DFT results

Cr1 Mo4 Sc1 (space group C2/m) was studied in DFT-r2SCAN, where its mass per unit volume equals 8.523 g/cm3, its average distance from each atom to its closest neighbor equals 2.674 Å, its lattice parameter a equals 9.929 Å, its cell length b equals 3.146 Å, its lattice parameter c equals 6.330 Å and its conventional-cell β equals 108.6 deg. Ni1 S1 Tl1 (space group C2/m) was studied in DFT-r2SCAN, where its mass per unit volume equals 7.745 g/cm3, its average distance from each atom to its closest neighbor equals 2.378 Å, its lattice parameter a equals 13.19 Å, its cell length b equals 3.383 Å, its lattice parameter c equals 5.673 Å and its conventional-cell β equals 90.74 deg. Within DFT-r2SCAN, Ge1 In1 Mg2 Sr1 (space group I4mm) is found to have a mass per unit volume of 4.221 g/cm3, an average distance from each atom to its closest neighbor of 2.910 Å, a lattice parameter a of 4.588 Å, a lattice parameter c of 36.30 Å and a mean distance d_avg of the 5 nearest atoms from the In site of 2.890 Å. Within DFT-PBEsol, Bi2RuCoO6 (space group C2/m) is found to have a mass per unit volume of 9.578 g/cm3, an average distance from each atom to its closest neighbor of 1.984 Å, a lattice parameter a of 5.634 Å, a cell length b of 5.346 Å, a lattice parameter c of 7.762 Å and a conventional-cell β of 91.56 deg. Mg2 N4 Ta1 Zr1 (space group Imma) (46% unlike-species pairs, Imma ordering) was studied in DFT-r2SCAN, where its mass per unit volume equals 7.177 g/cm3, its average distance from each atom to its closest neighbor equals 2.183 Å, its lattice parameter a equals 6.211 Å, its cell length b equals 6.330 Å and its lattice parameter c equals 8.869 Å. Ni1 O1 Se1 (space group P213) was studied in DFT-r2SCAN, where its mass per unit volume equals 6.638 g/cm3, its average distance from each atom to its closest neighbor equals 1.962 Å, its lattice parameter a equals 5.357 Å and its mean distance d_avg of the 4 nearest atoms from the O site equals 2.123 Å. Cs1 O4 Os1 Rb1 (space group I-4) (78% unlike-species pairs, I-4 ordering) was studied in DFT-HSE06, where its mass per unit volume equals 4.022 g/cm3, its average distance from each atom to its closest neighbor equals 2.110 Å, its lattice parameter a equals 6.742 Å and its lattice parameter c equals 25.75 Å. Al2 La2 N2 Pd1 Pt1 (space group P21/m) was studied in DFT-r2SCAN, where its mass per unit volume equals 7.853 g/cm3, its average distance from each atom to its closest neighbor equals 2.140 Å, its lattice parameter a equals 7.942 Å, its cell length b equals 3.977 Å, its lattice parameter c equals 8.854 Å and its conventional-cell β equals 90.02 deg.